Task: estimate the PBEsol ΔSCF on r2SCAN+rVV10 geometries result for a Ga atom (in CH3Ga; bonded to C, and to 3 Pd of the surface) of reacted GaMe3 (split into CH3Ga (on Pd) and 2 × CH3 (on Pd)) on bare Pd(111) surface (coverage = 0.95/nm2) (remark: not checked against measurements; other products may be lower).
Answer: work-function-corrected Ga 2p3/2 core-level shift relative to Ga bonded to 3 C in gaseous GaMe3 (adsorbate-free surface Φ added) -1.48 eV

Task: estimate the r2SCAN ΔSCF on r2SCAN+rVV10 geometries result for an As atom (in AsH2; bonded to 2 H, and to Si of the surface) of reacted AsH3 (split into AsH2 (on Si) and H (on Si)) on uncovered (100) face of Si0.5Ge0.5, reconstructed into asymmetric dimers with primitive (2×2) periodicity (coverage = 0.82/nm2) (remark: its lab check passed, but had no case like this; one random arrangement of the alloy; its calibration, in a metal, may not carry over; other products may be lower).
Answer: BE(As 3d5/2) relative to E_vac of the surface prior to adsorption (single-line experimental calibration) 46.26 eV

Q: What does RPBE on rescaled rev-vdW-DF2 geometries give for Pd in place of one Co atom 3.0 Å below the Co/Si-terminated CoSi(100) surface (remark: the same calculation in rev-vdW-DF2 missed its lab check on pure metals; the clean slab may be magnetic)?
A: The substitution energy ΔE_sub (Pd source: solid Pd, Co sink: bulk ferromagnetic Co) is 0.59 eV.

Q: What does HISS + transition-state theory with a kT/h prefactor give for an N dangling bond (backed by three Ga) near the interface of HfO2 on GaN(0001) (1.2 Å into the GaN from interface 2, the N face, (000-1), of GaN against HfO2, total charge 0, reaction: N• + H2 → N-H + H) (remark: one path at one site in one model; the released atom ends up bonded, not free; the products have a lower arrangement; not checked against measurements)?
A: The common logarithm of the zero-point-corrected back-reaction rate in s⁻¹ at 125 °C is -16.9 and the common logarithm of the zero-point-corrected back-reaction rate in s⁻¹ at 400 °C is -4.5.

Q: What does LAK on r2SCAN geometries give for an In atom (bonded to 5 O; 3.78 Å from the defect) at interstitial H (charge -1; as H on metal; nearest metals Ga at 1.6 Å, In at 2.0 Å, In at 3.1 Å, In at 3.3 Å and In at 3.4 Å) in amorphous 4:1:1 indium-gallium-zinc oxide (remark: such values missed their lab check, which had only other elements; a learned potential made the glass; usually not the lowest form at this charge; includes a lasting rearrangement of the glass)?
A: The C_Q(¹¹⁵In) is -171 MHz.

Task: estimate the LAK on r2SCAN geometries result for an In atom (with a share of the trapped electrons; neighbours O at 2.12, 2.17, 2.19 and 2.29 Å; nearest metal In at 2.88 Å; 2.2 Å from the defect) at an O vacancy holding one H (charge -1; as H on metal; the missing O was bonded to 2 In and 1 Zn; nearest metals Zn at 1.9 Å, In at 2.1 Å, In at 2.2 Å, Zn at 2.6 Å and Zn at 2.9 Å) in amorphous In-Zn oxide (In:Zn = 1:3) (remark: such values missed their lab check, which had only other elements; a learned potential made the glass; it may ionize in a larger cell; metals trap two of the electrons, and in HSE06 such forms are almost never as stable as charge +1).
Answer: C_Q(¹¹⁵In) 178 MHz and η (EFG) 0.36

Task: estimate the ωB97M-V/SMD//B3LYP-D4 with 12 explicit outer waters result for the aqueous [Ag(SO4)2(H2O)]³⁻ ion (T-shaped, singlet, ligand bound by 2 sulfuryl O; ligand, in any protonation state: sulfate).
Answer: combined IAO charge of all outer-sphere H2O molecules -0.64 e

Q: What does CCSD(T)//ωB97X-D3(BJ) give for the formation of the GaCl(NC4H8)⁺/Cl⁻ ion pair in electron collisions with free GaCl2(NC4H8) molecules (ligand: pyrrolidino) (remark: not checked against measurements)?
A: The 0 K thermochemical limit for the reaction is 7.91 eV.

Q: What does r2SCAN give for the Σ11 (113)[1-10] symmetric tilt grain boundary in L1₂ Al3Sc with Mn at the Al site (solute coverage 0.9 atoms/nm²)?
A: The shortest Mn-Al contact is 2.82 Å, the shortest Mn-Sc contact is 2.93 Å, the Bader charge qB of the Mn impurity is -0.31 e, the dilation normal to the GB plane relative to the clean GB is 0.00 Å and the manganese solute magnetic moment is 3.79 μB.

Task: estimate the transition-state theory on RPBE with r2SCAN+rVV10's prefactor result for a single W adatom on Cu(110) under 3% of biaxial compression (remark: not checked against measurements; the adatom is metastable, as it's lower once it enters or rearranges the surface; the adatom is partly embedded, or the surface buckles under it).
Answer: hopping rate per path in the second easiest direction at 25 °C 3.5e-23 s⁻¹, hopping rate per path in the second easiest direction at 100 °C 4.3e-16 s⁻¹, hopping rate per path in the second easiest direction at 250 °C 5.2e-08 s⁻¹ and hopping rate per path in the second easiest direction at 400 °C 0.0016 s⁻¹

Q: What does DD-RSH-CAM give for a W interstitial defect in cubic ordered In0.25Al0.75P (P-43m, cubic) (alloy with ordered site occupancies) (remark: a lower state may be missing; spin-orbit coupling matters here, and is left out; less sure for a partly filled d or f shell; this method missed its lab check)?
A: The transition level ε(+2/+3) measured from the VBM is 0.35 eV, the transition level ε(+2/+3) measured down from the CBM is 2.20 eV, the transition level ε(+1/+2) measured from the VBM is 0.88 eV, the transition level ε(+1/+2) measured down from the CBM is 1.67 eV, the transition level ε(0/+1) measured from the VBM is 1.42 eV and the transition level ε(0/+1) measured down from the CBM is 1.13 eV.

Task: estimate the LAK on r2SCAN geometries result for a Zn atom (bonded to 4 O; 3.88 Å from the defect) (the lower in coupling of 2 such) at an O vacancy (charge 0; the missing O was bonded to 4 Zn; nearest metals Zn at 1.6 Å, Zn at 1.7 Å, Zn at 1.8 Å, Zn at 2.4 Å and Zn at 3.4 Å) in non-crystalline In-Zn oxide of metal composition In:Zn = 1:2 (remark: such values missed their lab check; a learned potential made the glass).
Answer: zinc-67 quadrupolar coupling C_Q 15.7 MHz

Q: What does PBEsol ΔSCF on r2SCAN+rVV10 geometries give for an N atom (bonded to 2 C and Hf, and to Pt of the surface; one of 3 alike) of intact adsorbed HfCp(NMe2)3 on bare Pt(111) (coverage 0.94 per nm²) (remark: its lab check passed, but had no case like this)?
A: The N 1s binding energy (referenced to the Fermi level, calibrated to one measured line) is 398.92 eV.

Task: estimate the r2SCAN+rVV10 result for the band of the Si-H stretch of SiH2 bonded to two O (the lower in wavenumber of 2 such; one mode per cell) at the reacting site after the step O-H* + O-SiH2(NEt2)* → (O)2SiH2* + HNEt2 (earlier: SiH2(NEt2)2 binds at O-H and loses NEt2 as HNEt2) on amorphous InGaZnO4 with 6.9 OH per nm² (1.2 nm² cell) (remark: not checked against measurements; one small patch, and a learned potential made the glass; the product may have lower forms).
Answer: per-cell infrared absorption intensity for light polarized normal to the surface 14 km/mol

Q: What does HSE06 ΔSCF give for an Al atom (bonded to 4 O at 1.71 to 1.72 Å; 2.2 Å from the defect's centre; 1.5 Å into the amorphous Al2O3 from the interface) at an O vacancy (charge +2; 2.0 Å into the amorphous Al2O3 from the interface) in a stack of a-ZrO2-coated a-Al2O3 (remark: atoms' shifts narrowly missed their lab check; one small model of the interface; includes a wider rearrangement of the stack; the frozen core made Al's shifts 12% off in test molecules)?
A: The Al 2p BE shift (reference: mean peak position inside the amorphous Al2O3, defect absent) is -0.18 eV.

Task: estimate the HSE06 on r2SCAN+rVV10 geometries result for Li and Ta co-doped wurtzite GaN (4.17% and 4.17% of cation sites, respectively) (σ = 0, Ga44Li2Ta2N48 SQS (one configuration), lowest path found for P reversal of 48 f.u., no constraint on the path) (remark: not checked against measurements).
Answer: transition-state energy for polarization switching, relative to the initial polar state 95.5 meV per formula unit

Task: estimate the HSE06 result for a near-interface V_Al in a pseudomorphic Al0.25Ga0.75N/GaN(0001) heterostructure (6.1 Å into the Al0.25Ga0.75N from interface 2, the N-face (000-1) of GaN against Al0.25Ga0.75N, site bonded to 4 N) (remark: one site in one model; this method missed its lab check).
Answer: A_iso(14N) of the atom with the highest spin population, q = -1 18.6 MHz

Task: estimate the HISS result for a substitutional N impurity at the O site in zircon (ZrSiO4) (μ_tot(q = +1) = 0 μB, μ_tot(q = 0) = 1 μB) (remark: one charge is never the lowest (negative U); the same atoms are lower as another defect; a lower electronic state was found; such values missed their lab check).
Answer: E_rel (q = +1, from the q = 0 geometry) 2.47 eV and E_rel (q = 0, from the q = +1 geometry) 5.10 eV

Task: estimate the DD-r2SCAN result for a Sc–H defect pair (Sc_Al–H_i) in AlN (overall spin moment 0 μB when the defect charge is +1, 1 μB when it is 0, metastable arrangement when it is +1) (remark: one charge is never the lowest (negative U); such values missed their lab check).
Answer: photon energy of vertical emission on electron capture at charge +1, if radiative 0.80 eV, vertical photoionisation energy for electron release from charge state 0 6.10 eV, vertical transition energy for radiative hole capture, initial charge state 0 0.54 eV and vertical optical transition energy for hole ionization at q = +1 5.84 eV

Task: estimate the r2SCAN+rVV10 result for 4H-SiC(0001), with one H on each top Si atom, after adsorbing 3.1 HCl per nm² (0.98 nm² cell) (remark: a rebuilt layer, which a real surface needn't reach; on the hexagonally stacked one of this polytype's two terraces).
Answer: number of back bonds broken in the simulation cell 5

Task: estimate the transition-state theory on rev-vdW-DF2//r2SCAN+rVV10 result for the reaction B-O-H* + ZrCl4 → B-O-ZrCl3* + HCl (next cycle's ligand exchange; following O-H* + BCl3 → O-BCl2* + HCl and then O-BCl2* + H2O → O-BCl(OH)* + HCl and then O-BCl(OH)* + H2O → O-B(OH)2* + HCl; the grafted B is bonded to one O of the surface) on α-cristobalite SiO2(101) with 4.9 single silanols per nm² (1.63 nm² cell) (remark: r2SCAN+rVV10 missed its lab check on barriers; the products lie above the transition state).
Answer: log10 of the pseudo-first-order rate constant (s⁻¹) for reaction of a free site with the gas at 1 Torr and 200 °C 4.4, log10 of the pseudo-first-order rate constant (s⁻¹) for reaction of a free site with the gas at 1 Torr and 300 °C 3.8, log10 of the pseudo-first-order rate constant (s⁻¹) for reaction of a free site with the gas at 1 Torr and 400 °C 3.3, log10(k/s⁻¹) from the adsorbed state at 100 °C 5.7, log10(k/s⁻¹) from the adsorbed state at 200 °C 7.2 and log10(k/s⁻¹) from the adsorbed state at 300 °C 8.1

Task: estimate the PBEsol ΔSCF on r2SCAN+rVV10 geometries result for a C atom (in C11H24HfN3, which has no bond to the surface; bonded to 3 H and N; one of 6 alike) of reacted HfCp(NMe2)3 (turned into C11H24HfN3 (with H from the slab, with no bond to the surface)) on (111) surface of TiN with a full oxygen overlayer where the next nitrogen layer would lie and hydrogen on every third oxygen atom (coverage = 0.62/nm2) (remark: its lab check passed, but had no case like this; an idealized termination; other products may be lower; the hole is probably overscreened in this small cell; a charge-transfer final state, so the main line may lie higher).
Answer: C 1s binding energy (referenced to the Fermi level, calibrated to one measured line) 287.12 eV

Task: estimate the ωB97M-V/C-PCM//B3LYP-D4 result for the silicon nitride wet-etch step in which aqueous H3O⁺ breaks the Si-N bond of the model cluster SiF3-NHSiH3 by acid hydrolysis (explicit solvation by 2 further H2O, 1 mol dm⁻³ etchant, by an associative mechanism) (remark: this method missed its lab check; ωB97M-V's Si-N barriers are far below those from measured etch rates).
Answer: ΔG‡ at 25 °C (maximum rise in G from the reactants or any prior minimum) 62.5 kJ/mol and log₁₀(k_TST/s⁻¹) per bond (25 °C, [etchant] = 1 M) 1.8

Q: What does HSE06 + one-dimensional multiphonon theory give for a substitutional Co impurity at the In site in c-In2O3 (6-fold O-coordinated In site, mean distance 2.18 Å, total magnetic moment 4 μB for q = 0 and 3 μB for q = -1) (remark: the carrier changes its orbital on the way; a real capture probably passes through an excited state; other routes probably dominate; such values missed their lab check badly, and real capture can be far faster)?
A: The electron-capture cross section of the 0 charge state at room temperature, direct multiphonon process is 4.5e-20 cm², the electron-capture cross section of the 0 charge state at 150 K, direct multiphonon process is 5.2e-20 cm², the electron-capture cross section of the 0 charge state at 450 K, direct multiphonon process is 4.2e-20 cm², the electron trapping coefficient at room temperature via direct multiphonon emission, trap charge state 0 prior to capture is 1.1e-12 cm³/s and the apparent activation energy for thermally activated electron capture, from σn(T) near 300 K, capture at charge 0 is 0.00 eV.

Q: What does r2SCAN+rVV10 give for a Ga dangling bond back-bonded to three N atoms near the SiO2/GaN(1-100) interface (0.7 Å into the GaN from interface 2, total charge 0, reaction: Ga• + H2O → Ga-OH + H) (remark: one path at one site in one model; not checked against measurements)?
A: The energy change from the isolated neutral dangling bond and gaseous H2O to the final state is 1.01 eV.

Q: What does rev-vdW-DF2 give for CH3O adsorbed on Ru(0001) precovered with 1.3 (Cp) per nm² (1.59 nm² cell)?
A: The minimum bond length from adsorbed-species oxygen to surface ruthenium is 2.15 Å, the d_C–H of the adsorbed species is 1.10 Å and the d_C–O of the adsorbed species is 1.43 Å.

Q: What does ωB97M-V/SMD//B3LYP-D4 give for the aqueous cleavage of the Ge-O bond of Ge(OGeH3)2(OH)-OGeH3 (a cluster model of GeO2) by H2O2 (keeping its O-O bond) (3 further explicit waters, etchant at 1 mol/L, associative path) (remark: this method missed its lab check; the change with temperature is unreliable)?
A: The ΔG‡ at 80 °C (maximum rise in G from the reactants or any prior minimum) is 82.8 kJ/mol and the log₁₀(k_TST/s⁻¹) per bond (80 °C, [etchant] = 1 M) is 0.6.

Q: What does PBEsol on HSE06 geometries give for a N–Y defect pair (N_O–Y_Hf) in monoclinic HfO2 (charge +3, spin 1/2, on the O site with 3 Hf at a mean 2.08 Å, about C1 symmetry, nucleus: Hf with 7 O at 2.03 to 2.49 Å, 3.41 Å from the atom with the most spin) (remark: the isotropic part lacks core polarization)?
A: The isotropic component of the ¹⁷⁷Hf hyperfine tensor is 10.1 MHz and the dipolar ¹⁷⁷Hf hyperfine coupling constant T (A∥ = a_iso + 2T) is 1.43 MHz.

Task: estimate the ωB97X-D3(BJ) result for gaseous Hf(NHtBu)(OMe)3 (name: (tert-butylamido)trimethoxohafnium).
Answer: ZPE correction 7.139 eV

Q: What does rev-vdW-DF2 with HSE06 band edges give for a substitutional Ti impurity at the Sn site in ordered inverse spinel Zn2SnO4 (P4122, tetragonal) (using elemental reference phases for the atomic chemical potentials) (remark: not checked against measurements)?
A: The energy of defect formation with the Fermi level at the gap centre is -4.18 eV and the equilibrium charge state for a mid-gap Fermi level is 0.00 e.

Q: What does PBEsol on HSE06 geometries give for Al on Y's site next to Al on Y's site in cubic Y2O3 (Ia-3) (charge -1, spin 1/2, on the Y site with 6 O at a mean 2.28 Å and the Y site with 6 O at a mean 2.28 Å, about C1 symmetry, nucleus: Y with 6 O at 2.23 to 2.39 Å, 3.76 Å from the atom with the most spin) (remark: hardly checked against measurements for such a metal; the orbital term is left out, and may be large; the isotropic part lacks core polarization)?
A: The ⁸⁹Y isotropic hyperfine coupling constant is -41.6 MHz and the Y-89 axial HFCC b (A∥ = a_iso + 2b) is -3.64 MHz.

Q: What does optB88-vdW//rev-vdW-DF2 give for the reaction IrCp(CO)2* → Ir(cyclo[CCHCHCHCH])(CO)2* + H* on Ir(211) precovered with 7.7 O per nm² (slab cell with a surface area of 1.82 nm²) (remark: the same calculation in rev-vdW-DF2 missed its lab check on clean surfaces' barriers; an adsorbed state may be short-lived; further bonds break past the saddle)?
A: The activation barrier relative to the adsorbed reactant is 0.74 eV.